When wurtzite AlN with In on 8.33% of the cation sites, with the dopants filling whole columns along c (stress-free, Al44In4N48 cell, single domain) is calculated with DFT-LDA (remark: not checked against measurements), the piezoelectric coefficient e33 is 1.54 C/m², the piezoelectric coefficient e31 is -0.65 C/m², the piezoelectric coefficient e15 is -0.38 C/m² and the piezoelectric stress constant e31,f of a clamped thin film is -1.12 C/m².